First-principles data

Q: What does r2SCAN+rVV10 give for face-centered cubic Au(111) grown on hexagonal PtSb(101̄0), coincidence cell 4?
A: The work of separation is 1.42 J/m², the shortest distance across is 2.62 Å and the contact potential is 0.593 eV.

Q: What does r2SCAN+rVV10 give for cubic Fe₄N(100) grown on TiAl3-type NbGa₃(112), coincidence cell 2?
A: The work of separation is 4.08 J/m², the shortest distance across is 2.50 Å and the contact potential is 0.254 eV.